Task: estimate the DFT (r2SCAN) result for the H–Y complex (Hᵢ–Y_Al) in wurtzite aluminum nitride in P6₃mc, #186 (charge state -1) (remark: such values missed their lab check, which had only other elements).
Answer: average change in aluminum 2p binding energy from its perfect-crystal value for 2 atoms 2.3 Å from the defect center (initial-state approximation) -0.71 eV, average change in aluminum 2p binding energy from its perfect-crystal value for 2 atoms 2.8 Å from the defect center (initial-state approximation) -0.46 eV, initial-state ΔBE(Al 2p) vs. defect-free crystal (single atom at r = 3.2 Å from defect center) -0.53 eV and initial-state ΔBE(Al 2p) vs. defect-free crystal (single atom at r = 3.5 Å from defect center) -0.41 eV